Within scalar-relativistic PBE0, a two-atom system of uncharged Si and Kr in free space (most stable electronic state found, E = 0 for the dissociated atoms) (remark: not checked against measurements) is found to have an interaction energy (1.1 Å apart) of 73.15 eV, an interaction energy (1.2 Å apart) of 50.09 eV, an interaction energy (1.3 Å apart) of 34.01 eV, an interaction energy (1.4 Å apart) of 22.97 eV, an interaction energy (1.5 Å apart) of 15.48 eV and an interaction energy (1.6 Å apart) of 10.43 eV. V_O containing one H in amorphous In_3Ga_1Zn_1O_x (q = +1, H–Zn = 1.68 Å, H–In = 1.79 Å, nearest O at 2.44 Å from H) was studied in r2SCAN (remark: a learned potential made the glass; this method's wavenumbers just missed their lab check), where its highest harmonic wavenumber of H equals 1559 cm-1 and its Bader charge of H equals -0.38 e. Ag migration by the interstitial mechanism in hexagonal La2O3 [P-3m1] (path: the lowest for long-range travel within one plane, charge +1) was studied in r2SCAN (remark: not checked against measurements), where its lowest principal value of the saddle's elastic dipole less the ground state's orientation average (positive if it expands the crystal) equals 4.1 eV, its middle principal value of the saddle's elastic dipole less the ground state's orientation average (positive if it expands the crystal) equals 4.2 eV and its highest principal value of the saddle's elastic dipole less the ground state's orientation average (positive if it expands the crystal) equals 18.9 eV. An O atom (neighbours Ga at 1.91 Å (which has 4 O), In at 2.18 Å (5 O), In at 2.29 Å (6 O), In at 2.36 Å (6 O); 3.76 Å from the defect) at an O vacancy (charge +2; the missing O was bonded to 2 In and 2 Ga; nearest metals In at 2.2 Å, Ga at 2.4 Å, In at 2.5 Å, Ga at 2.6 Å and Ga at 3.4 Å) in amorphous indium-gallium oxide (3:1 In:Ga) was studied in r2SCAN with a full core hole (remark: such values missed their lab check; a learned potential made the glass; includes a lasting rearrangement of the glass), where its shift of the onset of the O K-edge absorption (relative to the same atom without the defect) equals 0.11 eV and its shift of the centroid of the O K-edge absorption (relative to the same atom without the defect) equals -0.23 eV. Within r2SCAN+rVV10, brookite TiO2 with 2 B for Ti and 1 O vacancy in 16 formula units (lowest arrangement found, stress-free, space group P1) (remark: not checked against measurements; the brookite cell's phonons weren't tested) is found to have a mean bond length of Ti of 1.926 Å, an effective coordination number of Ti of 5.4, a mean bond length of B of 1.380 Å and an effective coordination number of B of 3. Within DD-r2SCAN, an oxygen interstitial defect in beta-Si₃N₄ (net magnetization 1 μB (q = -1), 0 μB (q = -2)) (remark: one charge is never the lowest (negative U); one vibration describes it poorly; such values missed their lab check) is found to have a Huang Rhys factor (charge -1, from the geometry of charge -2) of 31, an effective phonon energy (charge -1, along the -1/-2 configuration coordinate) of 39 meV, a Huang Rhys factor (charge -2, from the geometry of charge -1) of 47, an effective phonon energy (charge -2, along the -1/-2 configuration coordinate) of 45 meV and an emission width at 0 K (electron capture at charge -1) of 0.48 eV. Within transition-state theory on HSE06-D3(BJ)//r2SCAN+rVV10, the reaction Ge2H6 → GeH2(GeH3)* + H* on bare Si0.5Ge0.5(100), with buckled dimers (p(2×2)) (1.22 nm² cell, gas at 10 Pa) (remark: r2SCAN+rVV10 missed its lab check on sticking probabilities; a lower path may exist; one random arrangement of the alloy; the product can fall back, so it assumes a further step that takes 1 s) is found to have a log10 of the net rate per site in s⁻¹, ignoring competing reactions (150 °C) of 4.3, a log10 of the net rate per site in s⁻¹, ignoring competing reactions (250 °C) of 4.2, a log10 of the net rate per site in s⁻¹, ignoring competing reactions (350 °C) of 3.7 and a log10 of the net rate per site in s⁻¹, ignoring competing reactions (450 °C) of 2.5. Within harmonic transition-state theory on r2SCAN+rVV10//rev-vdW-DF2, the elementary step CH₃OH* + * → CH₃O* + H* on Pt(111) (remark: the same calculation in rev-vdW-DF2 missed its lab check on barriers) is found to have a log10 of the forward rate constant in s⁻¹ (200 °C) of 5.1, a log10 of the forward rate constant in s⁻¹ (300 °C) of 6.3, a log10 of the forward rate constant in s⁻¹ (400 °C) of 7.2, a log10 of the backward rate constant in s⁻¹ (300 °C, per site at unit coverages) of 8.3 and a log10 of the reaction probability per collision from the gas (300 °C) of -3.6. Within r2SCAN+rVV10, the perovskite phase of CaTiO₃ ((110) film at +2% biaxial strain, space group Pna21) (remark: not checked against measurements) is found to have a share of O in the valence band edge of 0.94, a share of Ti in the conduction band edge of 0.94 and a share of O in the conduction band edge of 0.05. A Zn atom (bonded to 4 O; 3.43 Å from the defect) at interstitial H (charge +1; as a hydroxyl; nearest metals Ga at 2.5 Å, Ga at 2.6 Å, In at 2.6 Å, Ga at 2.9 Å and Zn at 3.1 Å) in amorphous InGaZnO₄ was studied in LAK on r2SCAN geometries (remark: such values missed their lab check; a learned potential made the glass), where its quadrupole coupling C_Q of ⁶⁷Zn equals 21.3 MHz. A missing hafnium atom in HfSiO₄ [No. 141] (charge +1, spin 1/2, about C1 symmetry, nucleus: Hf with 8 O at 2.09 to 2.28 Å, 4.56 Å from the atom with the most spin) was studied in r2SCAN on HSE06 geometries (remark: the state is in doubt), where its net spin on the atom (in its Voronoi cell) equals -0.001 electrons. Within transition-state theory on rev-vdW-DF2//r2SCAN+rVV10, tetrakis(ethylmethylamido)hafnium adsorbed on a full inhibitor layer of (dimethylamino)trimethylsilane (bound by SiMe3(NMe2) + H* → SiC3H9* + C2H7N; 2.5 per nm²) on amorphous HfO₂ with 6.7 OH/nm² (in-plane cell area 1.19 nm², pressure of the gas 10 Pa) (remark: not checked against measurements; one patch of a glass that a learned potential made; with estimated vibrations) is found to have a log10 of the equilibrium fractional coverage by the intact molecule, ignoring reactions (250 °C) of -9.7. Iron incorporated on the aluminum sublattice in corundum (Al₂O₃) (charge +2, spin 3/2, about C3 symmetry, nucleus: Al with 6 O at 1.85 to 1.95 Å, 3.3 Å from the atom with the most spin, mean of 3 alike) was studied in DD-PBE0 on HSE06 geometries (remark: the isotropic part lacks core polarization), where its isotropic ²⁷Al hyperfine coupling a equals 1.11 MHz and its axial ²⁷Al hyperfine coupling b (A∥ = a + 2b) equals 0.70 MHz. The removal of one surface atom as SiF(g) on bare buckled-dimer Si(100), p(2×2) cell, following HF adsorption to 0.8 × 10¹⁴ molecules cm⁻² (1.18 nm² surface cell) was studied in RPBE//r2SCAN+rVV10 (remark: not checked against measurements; an upper bound), where its removal energy (at the easiest site found, with any ligands taken from the surface) equals 5.26 eV. Within B2GP-PLYP-D3(BJ)//ωB97X-D3(BJ), SiH₃⁻ formation from Ge(SiH₃)₄ by gas-phase DEA with loss of neutral Ge(SiH₃)₃ (remark: not checked against measurements) is found to have a thermochemical threshold energy at 0 K of 1.76 eV. Within r2SCAN+rVV10, the band of the Si-O stretch of OH bonded to Si (mixed with the bend of OH bonded to Si; motion of the slab's own bonds; 4 modes per cell) at the reacting site before the step O-H* + Ru(EtCp)(dmpd) → O-Ru(EtCp)* + Hdmpd (dmpd = 2,4-dimethylpentadienyl) on α-cristobalite SiO2(101) with 4.9 single silanols per nm² (1.6 nm² cell) (remark: not checked against measurements) is found to have an infrared intensity (per cell, field normal to the surface) of 370 km/mol.